bare α-Al2O3(0001), F atom (bonded to C, and to Al of the surface) of intact adsorbed CH3F, coverage 0.73 per nm² by r²SCAN+rVV10 -> length of the F–C bond 1.46 Å, F(adsorbate)-Al(surface) bond distance 1.89 Å, vertical position with respect to the top non-H surface atom prior to adsorption 2.1 Å